At the DFT-r2SCAN level, ZnMgCsBO3Br2 (space group R3, no. 146) (remark: doubtful) shows a hole mass (harmonic mean over directions) of 2.446 m_e.
According to DFT (LDA), Li2CsTeI (space group I4mm, no. 107) (remark: doubtful) has a hole mass (harmonic mean over directions) of 0.982 m_e.
According to r2SCAN+D3(BJ)-ATM, ScCu2AlO4 (space group P-3m1) (remark: doubtful) has a hole mass (harmonic mean over directions) of 2.260 m_e.
According to DFT-r2SCAN, ordered Ga0.2Al0.8As0.8Sb0.2 (space group I-4m2, no. 119) has a hole mass (harmonic mean over directions) of 0.236 m_e.
According to DFT-PBEsol, AgBaPO4 (space group I-4, no. 82) (remark: doubtful) has a hole mass (harmonic mean over directions) of 6.880 m_e.
According to DFT-r2SCAN, TlRbTeSe4 (space group Cm, no. 8) (remark: doubtful) has a hole mass (harmonic mean over directions) of 0.774 m_e.
At the vdW-DF3-opt1 level, PdCa2O4 (space group Cmmm, no. 65) (remark: doubtful) shows a hole mass (harmonic mean over directions) of 1.581 m_e.
According to DFT-r2SCAN, CaPb4Se3S2 (space group Cm) (remark: doubtful) has a hole mass (harmonic mean over directions) of 0.335 m_e.